formula, space group, functional, mean Ba-site bond distance (CN = 7) [Å]
monoclinic Ba2Ag2ZrSe4S, No. 8, HSE06 hybrid DFT, 3.289